Computed values

1. aqueous conversion of [Fe(CN)2(H2O)4]⁺ (octahedral, doublet, ligand bound by 2 C) to [Fe(CN)(HCN)(OH)(H2O)3]⁺ (octahedral, sextet, ligand bound by 1 C and 1 N, protonated at C), balanced by liquid water; ligand, in any protonation state: cyanide: ωB97M-V/SMD//B3LYP-D4 with no outer waters (remark: not checked against measurements) Gibbs energy change under standard-state conditions at 25 °C -14.5 kJ/mol
2. aqueous conversion of [Ce(C6H4NO2)(H2O)7]²⁺ (capped square antiprismatic, doublet, ligand bound by 1 carboxyl O and 1 ring N) to [Ce(C6H4NO2)(H2O)8]²⁺ (capped square antiprismatic, doublet, ligand bound by 1 carboxyl O), balanced by liquid water; ligand, in any protonation state: picolinate: LC-ωPBE-D3(BJ)/SMD//B3LYP-D4 with no outer waters (remark: not checked against measurements) Gibbs energy change under standard-state conditions at 25 °C 17.2 kJ/mol
3. aqueous conversion of [VF3(OH)(H2O)2]⁻ (distorted octahedral, triplet) to [VF3(OH)]⁻ (tetrahedral, triplet), balanced by liquid water: r²SCAN-D4/SMD//B3LYP-D4 with no outer waters (remark: not checked against measurements) Gibbs energy change under standard-state conditions at 25 °C 14.6 kJ/mol
4. aqueous conversion of [Sc(C3H2O4)(OH)(H2O)4] (pentagonal bipyramidal, singlet, ligand bound by 2 carboxyl O) to [Sc(C3H2O4)(OH)(H2O)3] (octahedral, singlet, ligand bound by 2 carboxyl O), balanced by liquid water; ligand, in any protonation state: malonate: LC-ωPBE-D3(BJ)/SMD//B3LYP-D4 with no outer waters (remark: not checked against measurements) Gibbs energy change under standard-state conditions at 25 °C -17.8 kJ/mol
5. aqueous conversion of [Hf(H2PO4)2(H2O)6]²⁺ (dodecahedral, singlet, ligand bound by 2 phosphoryl O, protonated at phosphoryl O ×4) to [Hf(H2PO4)2(H2O)5]²⁺ (square antiprismatic, singlet, ligand bound by 3 phosphoryl O, protonated at phosphoryl O ×4), balanced by liquid water; ligand, in any protonation state: phosphate: r²SCAN-D4/SMD//B3LYP-D4 with no outer waters (remark: not checked against measurements) Gibbs energy change under standard-state conditions at 25 °C 2.8 kJ/mol
6. aqueous conversion of [Ba(C6H5O2)(H2O)8]⁺ (capped square antiprismatic, singlet, ligand bound by 1 phenolic O, protonated at phenolic O) to [Ba(C6H5O2)(H2O)6]⁺ (pentagonal bipyramidal, singlet, ligand bound by 1 phenolic O, protonated at phenolic O), balanced by liquid water; ligand, in any protonation state: catecholate: LC-ωPBE-D3(BJ)/SMD//B3LYP-D4 with no outer waters (remark: not checked against measurements) Gibbs energy change under standard-state conditions at 25 °C -13.1 kJ/mol
7. aqueous conversion of [Ce(C5H7O2)(OH)(H2O)6]²⁺ (tricapped trigonal prismatic, singlet, ligand bound by 2 carbonyl O) to [Ce(C5H7O2)(OH)(H2O)5]²⁺ (dodecahedral, singlet, ligand bound by 2 carbonyl O), balanced by liquid water; ligand, in any protonation state: acetylacetonate: LC-ωPBE-D3(BJ)/SMD//B3LYP-D4 with no outer waters (remark: not checked against measurements) Gibbs energy change under standard-state conditions at 25 °C -16.8 kJ/mol
8. aqueous conversion of [Sr(C4H4O6)(H2O)6] (dodecahedral, singlet, ligand bound by 2 carboxyl O, protonated at alcohol O ×2) to [Sr(C4H4O6)(H2O)7] (capped square antiprismatic, singlet, ligand bound by 2 carboxyl O, protonated at alcohol O ×2), balanced by liquid water; ligand, in any protonation state: L-tartrate: PBE0-D3(BJ)/SMD//B3LYP-D4 with no outer waters (remark: not checked against measurements) Gibbs energy change under standard-state conditions at 25 °C 13.4 kJ/mol
9. aqueous conversion of [Hf(C4H3O5)(OH)3]²⁻ (octahedral, singlet, ligand bound by 1 alcohol O and 2 carboxyl O) to [Hf(C4H3O5)(OH)3(H2O)]²⁻ (octahedral, singlet, ligand bound by 1 alcohol O and 1 carboxyl O), balanced by liquid water; ligand, in any protonation state: L-malate: ωB97M-V/SMD//B3LYP-D4 with 12 explicit outer waters and a learned potential's vibrations (remark: not checked against measurements; unsure by about 10 kJ/mol) Gibbs energy change under standard-state conditions at 25 °C 7.0 kJ/mol
10. the aqueous conversion of [Ce(C6H6O7)(H2O)6]⁺ (capped square antiprismatic, doublet, ligand bound by 1 alcohol OH and 2 carboxyl O, protonated at carboxyl O and coordinated alcohol O) to [Ce(C6H6O7)(H2O)5]⁺ (dodecahedral, doublet, ligand bound by 1 alcohol OH and 2 carboxyl O, protonated at carboxyl O and coordinated alcohol O), balanced by liquid water; ligand, in any protonation state: citrate: PBE0-D3(BJ)/SMD//B3LYP-D4 with no outer waters (remark: not checked against measurements) Gibbs energy change under standard-state conditions at 25 °C -7.8 kJ/mol
11. aqueous conversion of [Ge(C2O4)(H2O)] (distorted trigonal pyramidal, singlet, ligand bound by 2 carboxyl O) to [Ge(C2O4)(H2O)2] (seesaw, singlet, ligand bound by 2 carboxyl O), balanced by liquid water; ligand, in any protonation state: oxalate: LC-ωPBE-D3(BJ)/SMD//B3LYP-D4 with no outer waters (remark: not checked against measurements) Gibbs energy change under standard-state conditions at 25 °C 11.8 kJ/mol
12. aqueous conversion of [Hf(C2H2O3)(H2O)6]²⁺ (dodecahedral, singlet, ligand bound by 1 alcohol O and 1 carboxyl O) to [Hf(C2H3O3)(OH)(H2O)5]²⁺ (dodecahedral, singlet, ligand bound by 1 alcohol OH and 1 carboxyl O, protonated at coordinated alcohol O), balanced by liquid water; ligand, in any protonation state: glycolate: ωB97M-V/SMD//B3LYP-D4 with no outer waters (remark: not checked against measurements) Gibbs energy change under standard-state conditions at 25 °C 3.3 kJ/mol
13. aqueous conversion of [WO2(C3H3O4)2(H2O)] (octahedral, singlet, ligand bound by 3 carboxyl O, protonated at carboxyl O ×2) to [WO2(C3H3O4)(C3H4O4)(OH)] (octahedral, singlet, ligand bound by 3 carboxyl O, protonated at carboxyl O ×3), balanced by liquid water; ligand, in any protonation state: malonate: ωB97M-V/SMD//B3LYP-D4 with 12 explicit outer waters and a learned potential's vibrations (remark: not checked against measurements; unsure by about 10 kJ/mol; a species often fell apart among outer waters) Gibbs energy change under standard-state conditions at 25 °C 10.0 kJ/mol
14. aqueous conversion of [Sb(H2PO4)2(OH)(H2O)] (seesaw, singlet, ligand bound by 2 phosphoryl O, protonated at phosphoryl O ×4) to [Sb(HPO4)(H2PO4)(H2O)2] (seesaw, singlet, ligand bound by 2 phosphoryl O, protonated at phosphoryl O ×3), balanced by liquid water; ligand, in any protonation state: phosphate: LC-ωPBE-D3(BJ)/SMD//B3LYP-D4 with no outer waters (remark: not checked against measurements) Gibbs energy change under standard-state conditions at 25 °C 9.5 kJ/mol
15. aqueous conversion of [Hg(C3H2O4)(OH)(H2O)2]⁻ (seesaw, singlet, ligand bound by 1 carboxyl O) to [Hg(C3H2O4)(OH)(H2O)]⁻ (T-shaped, singlet, ligand bound by 1 carboxyl O), balanced by liquid water; ligand, in any protonation state: malonate: ωB97M-V/SMD//B3LYP-D4 with 12 explicit outer waters and a learned potential's vibrations (remark: not checked against measurements; unsure by about 10 kJ/mol; a structure keeps a stray imaginary mode) Gibbs energy change under standard-state conditions at 25 °C 1.0 kJ/mol
16. aqueous conversion of [Zr(C5H8NO4)(OH)3(H2O)] (distorted octahedral, singlet, ligand bound by 2 carboxyl O, protonated at amine N) to [Zr(C5H7NO4)(OH)2(H2O)] (octahedral, singlet, ligand bound by 1 amine N and 2 carboxyl O), balanced by liquid water; ligand, in any protonation state: L-glutamate: r²SCAN-D4/SMD//B3LYP-D4 with no outer waters (remark: not checked against measurements) Gibbs energy change under standard-state conditions at 25 °C 8.0 kJ/mol
17. aqueous conversion of [Ta(C5H9NO2)(OH)5] (octahedral, singlet, ligand bound by 1 carboxyl O, protonated at amine N) to [Ta(C5H8NO2)(OH)4] (octahedral, singlet, ligand bound by 1 amine N and 1 carboxyl O), balanced by liquid water; ligand, in any protonation state: L-prolinate: ωB97M-V/SMD//B3LYP-D4 with 12 explicit outer waters and a learned potential's vibrations (remark: not checked against measurements; unsure by about 10 kJ/mol) Gibbs energy change under standard-state conditions at 25 °C 3.0 kJ/mol
18. the aqueous conversion of [Ce(H3SiO4)2(H2O)6]²⁺ (dodecahedral, singlet, ligand bound by 2 O, protonated at O ×6) to [Ce(H3SiO4)2(H2O)5]²⁺ (dodecahedral, singlet, ligand bound by 2 O and 1 OH, protonated at O ×5 and coordinated O), balanced by liquid water; ligand, in any protonation state: silicate: PBE0-D3(BJ)/SMD//B3LYP-D4 with no outer waters (remark: not checked against measurements) Gibbs energy change under standard-state conditions at 25 °C 9.7 kJ/mol
19. aqueous conversion of [WOCl2(OH)2(H2O)]⁻ (distorted octahedral, doublet) to [WOCl2(OH)2]⁻ (trigonal bipyramidal, doublet), balanced by liquid water: PBE0-D3(BJ)/SMD//B3LYP-D4 with no outer waters (remark: not checked against measurements) Gibbs energy change under standard-state conditions at 25 °C -2.8 kJ/mol
20. aqueous conversion of [BaBr(H2O)7]⁺ (distorted dodecahedral, singlet) to [BaBr(H2O)6]⁺ (pentagonal bipyramidal, singlet), balanced by liquid water: r²SCAN-D4/SMD//B3LYP-D4 with no outer waters (remark: not checked against measurements) Gibbs energy change under standard-state conditions at 25 °C 9.6 kJ/mol
21. aqueous conversion of [Mn(HNO3)(OH)(H2O)4]²⁺ (octahedral, quintet, ligand bound by 1 O, protonated at O) to [Mn(NO3)(H2O)4]²⁺ (octahedral, quintet, ligand bound by 2 O), balanced by liquid water; ligand, in any protonation state: nitrate: r²SCAN-D4/SMD//B3LYP-D4 with no outer waters (remark: not checked against measurements) Gibbs energy change under standard-state conditions at 25 °C 10.5 kJ/mol
22. aqueous conversion of [Zr(C3H2O4)2(OH)(H2O)2]⁻ (pentagonal bipyramidal, singlet, ligand bound by 4 carboxyl O) to [Zr(C3H2O4)2(OH)(H2O)]⁻ (octahedral, singlet, ligand bound by 4 carboxyl O), balanced by liquid water; ligand, in any protonation state: malonate: ωB97M-V/SMD//B3LYP-D4 with 12 explicit outer waters and a learned potential's vibrations (remark: not checked against measurements; unsure by about 10 kJ/mol) Gibbs energy change under standard-state conditions at 25 °C 24.0 kJ/mol
23. aqueous conversion of [Ce(C3H5O3)(H2O)7]²⁺ (tricapped trigonal prismatic, doublet, ligand bound by 1 alcohol OH and 1 carboxyl O, protonated at coordinated alcohol O) to [Ce(C3H5O3)(H2O)7]²⁺ (square antiprismatic, doublet, ligand bound by 1 carboxyl O, protonated at alcohol O), ligand, in any protonation state: L-lactate: r²SCAN-D4/SMD//B3LYP-D4 with no outer waters (remark: not checked against measurements; Ce's f orbital was held fixed, which can move it by several kJ/mol) Gibbs energy change under standard-state conditions at 25 °C 6.1 kJ/mol
24. aqueous conversion of [In(CH2N5)2(OH)(H2O)3] (octahedral, singlet, ligand bound by 2 ring N) to [In(CH2N5)(CH3N5)(OH)2(H2O)2] (octahedral, singlet, ligand bound by 2 ring N, protonated at ring N), balanced by liquid water; ligand, in any protonation state: 5-aminotetrazolate: ωB97M-V/SMD//B3LYP-D4 with 12 explicit outer waters and a learned potential's vibrations (remark: not checked against measurements; unsure by about 10 kJ/mol) Gibbs energy change under standard-state conditions at 25 °C 10.0 kJ/mol